Crystal  Space group  System  Method  Remark  Result
O₂ adsorbed on a fluorinated α-Al₂O₃(0001) surface bearing 5.1 terminal F/nm² and 5.1 bridging F/nm²  -  coverage 0.73 per nm², intact  ωB97M-V//r2SCAN+rVV10  not checked against measurements  E_ads (negative for stable adsorption) -0.17 eV
SiC  P63mc  wurtzite structure, in tension along [10-10], other stresses relaxed  DFT (r2SCAN)  -  transverse strain perpendicular to the loading direction and to [-12-10] at 15% tensile strain -0.9 %; transverse strain perpendicular to the loading direction and to [-12-10] at 17.5% tensile strain -0.9 %; transverse strain perpendicular to the loading direction and to [-12-10] at 20% tensile strain -0.8 %
second transition state in the aqueous cleavage of the Si-C bond of Si(OH)F2-CH3 (a cluster model of a low-k organosilicate) by OH⁻ with N(CH3)4⁺  -  3 further explicit waters, etchant at 1 mol/L, its parts already together, associative path; at this point: Si-C breaks and H transfer  B3LYP-D4/C-PCM  -  Si-C bond distance (bond to the leaving group) 2.435 Å; magnitude of the imaginary frequency ν‡ 1403 cm^-1
amorphous In-Ga-Zn-O (In:Ga:Zn = 5:1:3)  -  In atom (bonded to 5 O; to 6 O without the defect; 3.86 Å from the defect) at an O vacancy (charge +2; the missing O was bonded to 2 In and 2 Zn; nearest metals In at 2.1 Å, Zn at 2.4 Å, In at 2.6 Å, Zn at 2.8 Å and Zn at 2.8 Å)  DFT (r2SCAN)  not checked against measurements; a learned potential made the glass; includes a lasting rearrangement of the glass; without the cell's charged background, about 0.2 eV higher per unit of positive charge; with the core hole its sign may differ  initial-state In 1s core-level binding energy shift relative to the In average in the defect-free film 0.05 eV; initial-state In 1s core-level binding energy shift relative to the same atom in the defect-free structure 0.06 eV
interstitial H near the a-La₂O₃/a-HfO₂ interface  -  2.6 Å into the amorphous HfO2 from interface 1, bonded to 1 O at charge +1, bonded to 1 Hf + 2 La at charge -1  TASK  one site in one model; a metastable level in HSE06; the H stays a proton, with its electrons on the stack's own atoms; a charge may be bound only by the small cell; its depth differs with its charge; the same calculation in HSE06 missed its lab check  (0/-1) charge transition level above the a-La₂O₃ VBM 1.00 eV
cubic Y₂O₃  -  zirconium–vacancy defect pair (Zr_Y–V_O), charge +1, on the Y site with 6 O at 2.25 to 2.33 Å  DFT (r2SCAN)  such values missed their lab check, which had only other elements  Y 3d binding-energy shift from the defect-free crystal in the initial-state approximation (average of 2 atoms 2.8 Å from the defect center) 0.35 eV; initial-state chemical shift of the yttrium 3d binding energy for one atom 3.1 Å from the centre of the defect, referenced to the perfect lattice 0.36 eV; initial-state chemical shift of the yttrium 3d binding energy for one atom 3.6 Å from the centre of the defect, referenced to the perfect lattice 0.37 eV; initial-state chemical shift of the yttrium 3d binding energy for one atom 3.9 Å from the centre of the defect, referenced to the perfect lattice 0.35 eV
clean CoSi₂(111) with the surface stacking sequence Si/Co/Si  -  surface Si atom (bonded to 3 Co, and to N of the adsorbate; 0.1 Å above the adsorbate-free surface's top heavy atom) beside intact adsorbed SiH3(NMe2), coverage 0.91 per nm²  r2SCAN ΔSCF on r2SCAN+rVV10 geometries  its lab check passed, but had no case like this; at best metastable, as a reacted form is lower  binding energy of the Si 2p3/2 photoemission line (zero at the Fermi level, calibrated using one measured line) 99.39 eV; Si 2p3/2 relative binding energy (substrate line set to zero) 0.00 eV; Si 2p3/2 initial-state shift vs. the substrate line 0.11 eV; final-state term of ΔEB(Si 2p3/2) relative to the substrate peak -0.11 eV
surface reaction CH₃CH₂C* → CH₃CHC* + H* over η2-CuAl(001) (Al/Cu termination, b < c < a setting)  -  -  rev-vdW-DF2  this method missed its lab check  energy barrier for the surface reaction from the adsorbed initial state 1.11 eV
GaAs  -  nitrogen–sulfur defect pair (N_As–S_As), charge 0, spin 1/2, about Cs symmetry, nucleus: Ga with 4 As at 2.45 to 2.47 Å, 7.57 Å from the atom with the most spin  hybrid DFT (HSE06)  this charge is never the stable one; probably depends on the cell's size; rough, as it's sensitive to the k-mesh; the isotropic part lacks core polarization  ⁶⁹Ga A-tensor eigenvalue of least magnitude 87.9 MHz; intermediate-magnitude principal value of the ⁶⁹Ga hyperfine tensor 89.0 MHz; ⁶⁹Ga A-tensor eigenvalue of largest magnitude 94.1 MHz
am-InGaZnO₄ with a surface OH concentration of 6.9 per nm²  -  surface O atom (bonded to Ga and 2 Zn; 2.8 Å below the adsorbate-free surface's top heavy atom) beside intact adsorbed (3-dimethylaminopropyl)dimethylindium, coverage 0.86 per nm²  r2SCAN on r2SCAN+rVV10 geometries  one small patch, and a learned potential made the glass; the surface is metastable, as it has a lower form; partly dissociated, with a bond stretched by over 18%; a bond of the surface opens  ground-state partial charge on O from Bader analysis -1.26 e; Bader atomic charge q(O) in the core-hole final state, hole charge counted -0.77 e
amorphous In-Ga-O with In:Ga = 1:1  -  In atom (neighbours O at 2.04, 2.12, 2.22 and 2.24 Å; H at 1.81 Å; nearest metal In at 3.24 Å; 1.81 Å from the defect) at interstitial H (charge -1; as H on metal; nearest metals In at 1.8 Å, In at 2.2 Å, In at 2.5 Å, Ga at 3.0 Å and Ga at 3.2 Å)  DFT (r2SCAN)  not checked against measurements; a learned potential made the glass; usually not the lowest form at this charge; without the cell's charged background, about 0.2 eV higher per unit of positive charge; with the core hole its sign may differ  initial-state In 1s core-level binding energy shift relative to the In average in the defect-free film -0.16 eV; initial-state In 1s core-level binding energy shift relative to the same atom in the defect-free structure -0.31 eV
H interstitial in amorphous In-Zn-O (In:Zn = 1:2)  -  156-atom sample no. 6  HSE06 + transition-state theory with r2SCAN prefactors  a learned potential made the glass; the activation energy is too high, to judge by measurements  base-10 logarithm of the diffusivity prefactor D0 in cm²/s in the +1 charge state, 100–400 °C -0.5
bare, unpassivated NiSi(010) (space group No. 62, Pnma setting, b shortest)  -  surface Ni atom (bonded to 4 Si, and to I and Hf of the adsorbate; 0.3 Å above the adsorbate-free surface's top heavy atom) beside intact adsorbed HfI4, coverage 0.89 per nm²  RPBE ΔSCF on r2SCAN+rVV10 geometries  its lab check passed, but had no case like this; the thin slab distorts; the surface is metastable, as it has a lower form; partly dissociated, with a bond stretched by over 18%; its calibration, in a metal, may not carry over; at best metastable, as a reacted form is lower  binding energy of the Ni 2p3/2 photoemission line (zero at the Fermi level, calibrated using one measured line) 853.07 eV
wurtzite-type ZnO with lithium substituted on 8.33% and aluminum on 8.33% of the cation sites  -  stress-free, one quasi-random Zn40Li4Al4O48 cell, uniform polarization reversal through the layered hexagonal structure  r2SCAN+rVV10  not checked against measurements  energy barrier to polarisation reversal, ΔEb 68.1 meV per formula unit; ΔE(reversed − initial), same dopant site occupancy -0.3 meV per formula unit; Ps along c (ΔP/2) 85.2 μC cm⁻²
the second intermediate in the aqueous oxidation of the Ge-Si bond of Ge(OH)3-SiH3 (a cluster model of SiGe) by H2O2 with NH3  -  3 further explicit waters, etchant at 1 mol/L, its parts already together, multistep oxidation; at this point: with the bond broken and nothing in its place  B3LYP-D4/C-PCM  -  Ge-Si bond distance (bond to the leaving group) 4.597 Å
β-Ga2O3  C2/m  vanadium (V, which isn't a vacancy) on Ga's site, charge +1, spin 1/2, on the Ga site with 6 O at a mean 2.00 Å, about Cs symmetry, nucleus: Ga with 6 O at 1.92 to 2.15 Å, 3.15 Å from the atom with the most spin, mean of 2 alike  hybrid DFT (HSE06)  -  CQ(⁶⁹Ga) 12.5 MHz; asymmetry parameter of the electric-field-gradient (EFG) tensor 0.39; spin-up minus spin-down electron count in the atom's Voronoi cell 0.000 electrons